First-principles data

According to BLYP, Sc2Ti2PSb (space group I4mm) has a calculated band gap of 0.00 eV.
According to HSE06 hybrid DFT, Cs2SrTe2O8 (space group R-3m) (on the lattice of Cs2SrSe2O8) has a calculated band gap of 4.85 eV.
According to HSE06 hybrid DFT, Ta4Mo (space group R-3m) has a calculated band gap of 0.00 eV.
According to HSE06 hybrid DFT, Sr4ZnO5 (space group I4) has a calculated band gap of 4.09 eV.
According to HSE06 hybrid DFT, SnAt2 (space group P63mc) has a calculated band gap of 1.56 eV.
At the HSE06+D3(BJ) level, In3Te4 (space group R-3m) (+3% strain applied along the [0001] axis) shows a calculated band gap of 0.00 eV.
According to GW (G0W0@LDA), rhombohedral KNbO3 (space group R3m) (+2% biaxial strain in the (10-10) plane, other dimensions held) has a calculated band gap of 3.93 eV.
At the DD-PBE0 level, C6H4FNO (space group P21) shows a calculated band gap of 3.02 eV.